Computed values

hybrid DFT (HSE06) predicts that a tungsten interstitial defect in Si (charge +1, spin 1/2, about C3v symmetry, nucleus: Si with 4 Si at 2.34 to 2.47 Å and 1 W at 2.44 Å, 2.44 Å from the atom with the most spin, mean of 3 alike) (remark: sensitive to the k-mesh; the isotropic part lacks core polarization) has a smallest-magnitude principal value of the ²⁹Si hyperfine tensor of 4.59 MHz, a ²⁹Si A-tensor principal component of second-largest magnitude of 8.75 MHz and a largest-magnitude principal component of A(²⁹Si) of 8.99 MHz.

hybrid DFT (HSE06) gives the carbon-boron pair (C_i–B_C) in 4H-SiC (space group #186) (4H polytype, charge 0, spin 1/2, on the quasi-cubic site of C, about Cs symmetry, nucleus: Si with 3 C at 1.86 to 1.87 Å and 1 B at 1.87 Å, 2.88 Å from the atom with the most spin) (remark: this charge is never the stable one; the isotropic part lacks core polarization) a smallest-magnitude principal value of the ²⁹Si hyperfine tensor of -116 MHz, a ²⁹Si A-tensor principal component of second-largest magnitude of -116 MHz and a largest-magnitude principal component of A(²⁹Si) of -156 MHz.

hybrid DFT (HSE06) gives a carbon interstitial defect in β-Si3N4 (space group #176) (charge 0, spin 1, about Cs symmetry, nucleus: Si with 3 N at 1.72 to 1.73 Å and 1 C at 1.86 Å, 2.55 Å from the atom with the most spin, mean of 2 alike) (remark: the isotropic part lacks core polarization) a smallest-magnitude principal value of the ²⁹Si hyperfine tensor of -74.0 MHz, a ²⁹Si A-tensor principal component of second-largest magnitude of -74.8 MHz and a largest-magnitude principal component of A(²⁹Si) of -89.0 MHz.

hybrid DFT (HSE06) predicts that an antimony dopant on a silicon site in low quartz (SiO2) (charge 0, spin 1/2, about C1 symmetry, nucleus: Si with 4 O at 1.61 to 1.62 Å, 3.34 Å from the atom with the most spin) (remark: the isotropic part lacks core polarization) has a smallest-magnitude principal value of the ²⁹Si hyperfine tensor of -12.9 MHz, a ²⁹Si A-tensor principal component of second-largest magnitude of -12.9 MHz and a largest-magnitude principal component of A(²⁹Si) of -15.9 MHz.